Calculated properties

We ran r²SCAN+rVV10 on a free-standing (10-10) film of 6 cation layers cut from wurtzite (P63mc) AlN (in-plane lattice relaxed, with areas as cut, bare) (remark: not checked against measurements) and found that its polar displacement at the film center normalized to the bulk value (along the bulk polar direction) is 100 %, its magnitude of the in-plane relative cation–anion displacement in the middle of the slab is 0.590 Å and its magnitude of the out-of-plane cation–anion polar displacement at the film center is 0.000 Å.
We ran r²SCAN+rVV10 on Ta(NMe2)5 adsorbed on bare TiN(100) (intact molecule, surface coverage 0.86 nm^-2) and found that its shortest bond length between an N atom of the adsorbate and an Ti atom of the surface is 2.19 Å, its shortest bond length between an Ta atom of the adsorbate and an N atom of the surface is 2.22 Å, its shortest bond length between an H atom of the adsorbate and an Ti atom of the surface is 2.15 Å, its largest change in Ta-N bond length on adsorption is 0.345 Å, its largest change in C-N bond length on adsorption is 0.031 Å and its largest change in C-H bond length on adsorption is -0.020 Å.
When a surface Hf atom (bonded to 6 O, and to N of the adsorbate; 1.2 Å below the adsorbate-free surface's top heavy atom) beside reacted SiMe2(NMe2)2 (split into C4H12NSi (on Hf and O) and C2H6N (on Hf)) on clean m-HfO2(-111) (areal coverage of 0.76 per square nanometer) is calculated with PBEsol ΔSCF on r²SCAN+rVV10 geometries (remark: its lab check passed, but had no case like this; other products may be lower; less sure for a transition metal in a compound), the Hf 4f7/2 chemical shift referenced to the substrate's own Hf 4f7/2 line is -0.53 eV.
We ran HSE06 on the V_O+H complex in a-GaZnO with Ga:Zn = 2:1 (Fermi level at the CB minimum, reservoirs ½O2 and ½H2) (remark: a learned potential made the glass; not checked against measurements) and found that its formation energy standard deviation among defect sites, charge +1 is 0.46 eV.
We ran DLPNO-CCSD(T)/CBS//B3LYP-D4 plus ωB97M-V/SMD solvation on the aqueous reaction HOOCCOOH + Zn(OH)(OSn(OH)3)(H2O)2 → Zn(OH)(OC(O)(C(O)(OH)))(H2O)2 + Sn(OH)4 (non-ionized species at 1 mol·L⁻¹ in pure water, solvent not modeled explicitly) (remark: checked against only a few measurements) and found that its Gibbs free energy of reaction at 25 °C is -65.9 kJ/mol.
We ran rev-vdW-DF2 on dissociation of adsorbed cyclo[CH2CH2CH2CH2CH2CH2CH2CH2] into cyclo[CH2CH2CH2CH2CH2CH2CH2CH]* and H* on Cu(111) and found that its r(C···H) of the scissile bond in the transition structure is 1.97 Å, its transition-state imaginary-mode wavenumber with immobile slab atoms, sign dropped is 518 cm^-1, its q_ads(TS), net Bader charge is -0.19 e and its ZPE correction to the forward barrier is -0.22 eV.
When monoclinic (P21/c) Hf0.5Zr0.5O2 with Y on 6.25% and Ti on 3.12% of cation sites and compensating vacancies on 1.56% of O sites (no applied stress, one SQS realization with cell contents Zr15Hf14Y2TiO63) is calculated with HSE06 on r²SCAN+rVV10 geometries (remark: not checked against measurements), the top of the occupied states relative to that of the polar Pca2_1 phase, anion-aligned is 0.01 eV and the CBM position referenced to the CBM of the polar Pca21 phase, using anion alignment is -0.02 eV.
When a Ga atom (bonded to 5 O; 3.85 Å from the defect) at an O vacancy (charge 0; the missing O was bonded to 3 Ga; nearest metals Ga at 1.5 Å, Ga at 1.6 Å, Ga at 2.2 Å, Ga at 3.4 Å and Ga at 3.5 Å) in Ga2O3 in the amorphous phase is calculated with HSE06 on r²SCAN geometries (remark: such values missed their lab check; a learned potential made the glass), the ⁷¹Ga quadrupole coupling constant (C_Q) is -12.3 MHz.
When cyclo[CCHCHCHCHCH] adsorbed on Mo/N-terminated β-Mo2N(001) is calculated with r²SCAN+rVV10//rev-vdW-DF2 (remark: the same calculation in rev-vdW-DF2 missed its lab check), the formation energy with CH4(g) and H2(g) as reference states is 5.47 eV.
When a surface Al atom (bonded to 6 Ni and 3 Al, and to F and S of the adsorbate; 0.1 Å above the adsorbate-free surface's top heavy atom) beside reacted SF4 (split into S (on Al and Ni), 2 × F (on Al and Ni) and 2 × F (on Al)) on NiAl(110) (clean surface) (areal coverage of 1.08 per square nanometer) is calculated with RPBE ΔSCF on r²SCAN+rVV10 geometries (remark: its lab check passed, but had no case like this; its calibration, in a metal, may not carry over; other products may be lower), the Al 2p3/2 core-level binding energy (CLBE, Fermi-level reference, aligned to one measured peak) is 73.32 eV.
When the reaction MoH2Cp2* + O* → MoH2(Cp)* + cyclo[CH(O)CHCHCHCH]* on Mo(110) precovered with 11.4 O per nm² (surface cell area 1.75 nm²) is calculated with r²SCAN+rVV10//rev-vdW-DF2 (remark: the same calculation in rev-vdW-DF2 missed its lab check on clean surfaces' barriers; the layer rearranges into a lower form than its reference; the layer has a lower arrangement that the search missed; the barrier may be far too high, as the path may not begin at the reactant's lowest pose; the barrier may be too low, as DFT didn't follow the whole path; DFT didn't follow the whole path), the barrier height from the separately adsorbed reactants is 1.92 eV.
We ran HSE06 on r²SCAN geometries on a Ga atom (bonded to 5 O; 3.99 Å from the defect) at interstitial H (charge -1; as H on metal; nearest metals Ga at 1.5 Å, Zn at 2.6 Å, Ga at 3.0 Å, Ga at 3.0 Å and Ga at 3.1 Å) in In-Ga-Zn oxide (amorphous, 1:3:2 metal atomic ratio) (remark: such values missed their lab check; a learned potential made the glass; usually not the lowest form at this charge) and found that its ⁷¹Ga quadrupole coupling constant (C_Q) is -13.2 MHz.
When a K interstitial (K_{i}) in WO3 (P21/c) is calculated with DD-RSH-CAM (remark: a lower state may be missing; this method missed its lab check), the q_max (stable charge states) is 1 e and the lowest thermodynamically stable charge state is 0.00 e.
We ran HSE06 on r²SCAN geometries on an O atom (neighbours Ga at 1.85 Å (which has 6 O), Ga at 1.96 Å (5 O), In at 2.01 Å (5 O); 2.88 Å from the defect) at an O vacancy holding one H (charge -1; as H on metal; the missing O was bonded to 1 In and 2 Ga; nearest metals Ga at 1.9 Å, Ga at 2.1 Å, In at 2.2 Å, In at 3.5 Å and Ga at 3.7 Å) in amorphous In-Ga mixed oxide with a molar In-to-Ga ratio of 1:1 (remark: such values missed their lab check; a learned potential made the glass; metals trap two of the electrons, and in HSE06 such forms are almost never as stable as charge +1) and found that its ¹⁷O QCC (C_Q) is 5.47 MHz and its electric field gradient asymmetry parameter is 0.28.
When a slab model of the orthorhombic Pca21 ZrO2 (001) surface (free-standing, 6 cation layers) (clean slab at +3% equibiaxial strain, polar axis along [001], surfaces named for the initial (as-cut) polarization direction) is calculated with HSE06 on r²SCAN+rVV10 geometries (remark: not checked against measurements), the E_bulk(parent crystal, same strain) − E_bulk(monoclinic P21/c, unstrained) is 143.4 meV per cation.
When BMe3 adsorbed on Ru(0001), with a full layer of H in fcc hollows (intact molecule, surface coverage 0.99 nm^-2) is calculated with r²SCAN+rVV10, the energy cost of deforming the surface to its adsorbed geometry is 0.00 eV, the adsorbate preparation energy is 0.03 eV, the E_int between the deformed adsorbate and surface is -0.46 eV and the E_ads,nl (nonlocal dispersion part of the adsorption energy) is -0.35 eV.
When the band of the Si-O stretch of OH bonded to Hf and Si (mixed with the motion of the slab's own bonds; one mode per cell) at the reacting site after the step O-H* + Hf(NEtMe)4 → O-Hf(NEtMe)3* + HNEtMe on α-cristobalite SiO2(101) with a single-silanol density of 4.9 nm⁻² (cell area 1.6 nm²) is calculated with rev-vdW-DF2 (remark: such values missed their lab check in r2SCAN+rVV10; the product may have lower forms), the harmonic normal-mode frequency is 841 cm^-1.
When interstitial O in bixbyite In2O3 (Ia-3) (in its lowest form at each charge) is calculated with r2SCAN (remark: the supercell may bias an open shell's anisotropy; not checked against measurements), the (dE_f/dε_∥)_min over orientations, (001) biaxial strain, tension positive, q = +1, E_F = E_VBM is -128 meV/%, the maximum dE_f/dε over defect orientations for biaxial tensile strain in the (001) plane, q = +1, E_F at the VBM is -55 meV/%, the strain derivative of the defect formation energy for uniaxial stress along [110] (tensile strain positive), charge state +1, E_F at the VBM, minimum over defect orientations is -71 meV/% and the maximum strain derivative of the defect formation energy over orientations, uniaxial tension along [110], charge state +1, Fermi level at the VBM is -8 meV/%.
We ran scalar-relativistic r²SCAN on an isolated system of one neutral fluorine atom and one neutral zirconium atom (vs. E_cm, classical scattering on the repulsive part of V(r), lowest state found) (remark: not checked against measurements) and found that its elastic momentum-transfer cross section Q_m at 100 eV is 2.70 Å², its elastic momentum-transfer cross section Q_m at 300 eV is 1.66 Å², its elastic momentum-transfer cross section Q_m at 1000 eV is 0.841 Å² and its elastic momentum-transfer cross section Q_m at 3000 eV is 0.379 Å².
When an N atom (in C2H6N; bonded to 2 C, and to Ge of the surface) of the adsorbed product of the step SiMe3(NMe2) → SiMe3* + NMe2* on unpassivated germanium (100) in the p(2×2) tilted-dimer structure (areal coverage of 0.78 per square nanometer) is calculated with r²SCAN on r²SCAN+rVV10 geometries (remark: the product may have lower forms), the N Bader charge (ground state) is -1.25 e, the net Bader charge of the core-ionized nitrogen atom, core-hole charge included is -1.19 e and the adsorbate Bader electron gain in the core-hole state (overstates charge transfer) is 0.32.
When the gas-phase reaction Al(CH3CH(CH2)CH3)I2 → Al(CH3)I2 + CH3CHCH2 is calculated with transition-state theory on ωB97M(2)//PBE0-D3(BJ) with Lindemann falloff (remark: the same calculation in ωB97M-V missed its lab check on main-group rates), the log10 k (s⁻¹) at 300 °C in 100 Pa N2 is -1.6.
We ran ωB97X-D3(BJ) on the encounter complex in the gas-phase protolytic reaction of WF6 with N2H4 yielding W(NH2NH)F5 and HF (2S+1 = 1) and found that its distance between the H and F atoms that become bonded in the reaction is 2.22 Å and its MBO(H–F) for the bond formed during the reaction is 0.00.
When Si in place of one Ta atom 3.7 Å below the N-terminated ε-TaN(10-11) surface is calculated with rev-vdW-DF2 (remark: this method missed its lab check on pure metals; metastable, as a structure with a displaced host atom lies lower), the substitutional formation energy E_form (Si supplied by solid silicon, Ta removed to solid tantalum) is 4.58 eV.
When the reaction Si-N + H2 → Si-H + H-N of one molecule with one Si-N bond in Si2N2O glass (at one 1.88 Å bond picked for a low transition state and for a low product, with the attacked Si bonded to 4 N, and the leaving N to 3 Si at angles of 89° and 156° to the bond, before the molecule comes) is calculated with r²SCAN+rVV10 (remark: a learned potential made the glass), the net Bader charge of the silicon atom under attack is 3.02 e and the partial charge (Bader) on the leaving N is -2.24 e.